Simulation summary

At the PBEsol on HSE06 geometries level, a Ru-for-Zr substitution (RuZr) in monoclinic zirconia [P2_1/c, no. 14] (charge +2, spin 1, about C1 symmetry, nucleus: Zr with 7 O at 2.04 to 2.27 Å, 3.45 Å from the atom with the most spin) (remark: hardly checked against measurements for such a metal; the ground state is unsure; the isotropic part is numerically unsure by about 3 MHz; the isotropic part lacks core polarization) shows a ⁹¹Zr isotropic hyperfine coupling constant of -5.19 MHz.